Simulation summary

| Compound | Space group | Case | Theory | Remark | Substitution energy [eV] |
|---|---|---|---|---|---|
| Ta2Se | No. 129 | boron atom occupying a selenium lattice site, 1 in 8 | r²SCAN | doubtful: it includes the strain energy of another functional's geometry | 1.32 |